DFT results

Formula & Symmetry & System & Functional & Result \\
\hline
orthorhombic SrMgSi (100) & Pnma, No. 62 & top layer Sr, then Mg, from the bulk band edges & HSE & CBM depth below vacuum 1.5 eV \\
chalcopyrite-type ZnSnSb$_2$ & - & C$_\text{Sb}$ & r2SCAN+rVV10 with HSE06 band edges & acceptor level (0/−) above E$_v$ 0.02 eV; acceptor level (0/−) below E$_c$ 0.56 eV \\
triclinic BaSi$_7$P$_{10}$ (001) & P1, No. 1 & top layer half a layer of P, then P and Ba and, on the other side, top layer half a layer of P, then Si & r²SCAN & average surface energy 0.77 J/m2; mean surface stress (f$_{xx}$ + f$_{yy}$)/2 (tension positive) 0.8 N/m \\
cubic Cu$_2$O & Pn$\bar{3}$m, No. 224 & Li$_\text{Cu}$, optimal growth conditions for forming the defect & r2SCAN with HSE06 band edges & formation energy (E$_F$ = E$_g$/2) 0.32 eV \\
triclinic CrH$_{16}$C$_8$O$_2$Br$_2$ (001) & P$\bar{1}$, No. 2 & top layer half a layer of H, then half a layer of H and C & r2SCAN+rVV10 & outward displacement of the outermost H atoms relative to the slab centre -0.02 Å \\
YTi2Al4 & I4/mmm & - & r²SCAN & net magnetic moment μ 0.0 μ_B/atom \\
cubic Mn$_2$Fe$_{21}$B$_6$ (100) & Fm$\bar{3}$m, No. 225 & top layer half a layer of Mn, then B & r²SCAN & outward displacement of the outermost Mn atoms relative to the slab centre -0.13 Å \\
9R-CsNiF$_3$ (10$\bar{1}$1) & - & top layer half a layer of CsF, then Cs, from the bulk band edges & r2SCAN+U & CBM depth below vacuum 1.1 eV \\